| crystal | symmetry | functional | remark | ΔHf [eV per atom] |
|---|---|---|---|---|
| SnGaH5 | Immm | optB88-vdW | doubtful: it includes the strain energy of another functional's geometry | 0.3 |